First-principles data

* fluorinated β-Ga2O3(010), with 11.6 F per nm², ligand transfer F* + AlCl(CH3)2 → Cl* + AlF(CH3)2, which hands Cl to a top Ga atom (originally bonded to 3 F and 2 O; already with 1 Cl in place of as many F), 1.37 nm² cell: RPBE//r²SCAN+rVV10 (remark: r2SCAN+rVV10 missed its lab check on barriers; a higher saddle may lie on the way; other bonds change too; the surface is metastable, as it has a lower form) backward barrier from the adsorbed product state 0.65 eV